First-principles data

We ran r2SCAN meta-GGA on KCdGeAs2 [P-1] and found that its B_0 is 26 GPa.

We ran r2SCAN+rVV10 on ordered Hg0.25Cd0.75Se [No. 215] and found that its volume is 28.6 Å³/atom.

When interstitial H in HoPdSn [P-62m] is calculated with r2SCAN meta-GGA (remark: 4f moments left out), the binding energy of a single interstitial H atom is 0.61 eV, the partial atomic volume of a single added H atom is 1.9 Å³ and the total magnetic moment of the cell with one extra H atom relative to the pristine cell is 0.00 μB.

We ran r2SCAN meta-GGA on Mg4Rh5In [No. 166] and found that its total magnetic moment per atom is 0.00 μB/atom.

We ran r2SCAN meta-GGA on the BaGaGe(10-14) surface [No. 194] and found that its surface formation energy is 0.52 J/m^2.

We ran r2SCAN meta-GGA on the Mg5Al7O16(001) surface [No. 10] and found that its r2SCAN energy change on adsorption of CH4 without dissociation is -0.10 eV.

We ran r2SCAN meta-GGA on Li5GaGe2O8 [Pc] and found that its total magnetic moment per atom is 0.00 μB/atom.

We ran r2SCAN+D4 on the monoclinic GeP(20-1) surface and found that its surface formation energy is 0.14 J/m^2.

We ran the study of adsorption in HSE06+D4 (starting from r2SCAN's structures) on the (001) surface of Cu3Ag4 [I4/mmm] and found that its HSE06-D4 adsorption energy of OH is 0.40 eV, its O* adsorption energy ΔE_ads (hybrid DFT, HSE06+D4) is 2.08 eV and its E_ads(O) − E_ads(OH) (HSE06+D4) is 1.67 eV.

We ran evGW0 from r2SCAN on C6O3N6 [P63/m] and found that its evGW0 direct band gap is 5.45 eV.

We ran r2SCAN+U on NiVO4 [No. 12] and found that its calculated energy gap is 0.00 eV.

We ran r2SCAN+rVV10 on the (001) surface of NbAs [I41md] and found that its surface formation energy is 2.39 J/m^2.

When La2Zn5Al [No. 63] is calculated with r2SCAN+rVV10, the calculated energy gap is 0.00 eV.

When MnCoGe [P63mc] is calculated with r2SCAN meta-GGA, the elastic shear modulus is 61 GPa and the Young's modulus (Y) is 158 GPa.

When Fe5Sn [No. 12] is calculated with r2SCAN meta-GGA, the elastic shear modulus is 76 GPa and the Young's modulus (Y) is 195 GPa.

When Li3Ni4SbO8 [No. 12] is calculated with r2SCAN+rVV10, the noncollinear stabilization energy relative to the most stable collinear configuration is 0.0 meV per magnetic atom, the noncollinear stabilization energy with the crystal structure held fixed is 0.0 meV per magnetic atom, the energy gain of noncoplanar order over the lowest coplanar or collinear state is 0.0 meV per magnetic atom, the energy gain of the lowest magnetic state found (collinear or noncollinear) over the trial's own order is 2.6 meV per magnetic atom, the net magnetic moment per magnetic atom with unconstrained spin directions is 0.00 μB and the magnetisation with non-collinear order allowed is 0.00 T.

When In8ZrSi7O28 [No. 8] is calculated with r2SCAN, from the elastic constants, the polycrystalline P-wave velocity V_P is 6.82 km s⁻¹, the transverse elastic wave velocity v_t of the polycrystalline material is 3.44 km s⁻¹ and the Debye temperature (T_D) derived from the elastic tensor is 494 K.

We ran r2SCAN meta-GGA on the (11-20) surface of ScZrMnNi3 [R3m] and found that its surface formation energy is 2.14 J/m^2.

When the (10-17) surface of alpha-Fe2O3 [R-3c] is calculated with r2SCAN+U, the surface formation energy is 1.51 J/m^2. As measured, Fe2O3 (R-3c) has a mean surface energy of 1.35 J/m² (300 K).

We ran r2SCAN meta-GGA on the Ti2P(20-21) surface [No. 189] and found that its surface formation energy is 2.04 J/m^2.

When Sr4Au3Zn [No. 25] is calculated with r2SCAN meta-GGA, the formation enthalpy is -0.68 eV per atom.

When 6H-SrMnO3 [P63/mmc] is calculated with r2SCAN+U, the volume is 11.4 Å³/atom.

When GaCr4S8 [No. 216] is calculated with r2SCAN meta-GGA, the formation enthalpy is -0.95 eV per atom.

We ran r2SCAN+rVV10 on HfTaSi [No. 139] and found that its elongation of the Wulff shape is 1, its Wulff shape flatness is 1.05, its fraction of the Wulff shape covered by the predominant {hkl} family is 48 %, its area-weighted mean surface energy from the Wulff construction is 2.57 J/m^2, its E_form (5 nm NP) is -0.354 eV per atom and its equilibrium morphology sphericity is 0.94.

When the PbLaSe3(10-1) surface [No. 14] is calculated with r2SCAN+rVV10 (remark: perhaps lowered by a distortion), the surface formation energy is 0.24 J/m^2.

We ran r2SCAN meta-GGA on TaPt2 [No. 71] and found that its B_0 is 277 GPa.

When the (010) surface of YFeSi2 [Cmcm] (slab: large) is calculated with r2SCAN meta-GGA, the DFT-r2SCAN adsorption energy of atomic hydrogen is -0.22 eV, the DFT-r2SCAN adsorption energy of atomic nitrogen is -1.39 eV and the r2SCAN-calculated ΔΔE_ads(H − N) is 1.17 eV.

When the (100) surface of Ag16Cu8RuO4(PO4)7 [P1] is calculated with r2SCAN meta-GGA (remark: may be polar), the surface formation energy is 0.52 J/m^2.

When Ca23AgHf4O32 [No. 10] is calculated with r2SCAN meta-GGA, the B_0 is 108 GPa.

When the La4Ir2Br(0001) surface [No. 166] is calculated with RPBE, the adsorption energy of intact N2 (RPBE) is -0.16 eV.

When ordered Mg0.5Hg0.5Se0.5S0.5 [No. 160] is calculated with r2SCAN+rVV10, the mass density is 5.44 g/cm³, the energy relative to competing phases is 99 meV atom⁻¹ and the E_coh per atom is 2.96 eV per atom.

We ran r2SCAN meta-GGA on a neutral vacant Mn site in Zr2MnFe3 [No. 166] and found that its change in net magnetic moment per vacancy is -2.43 μB.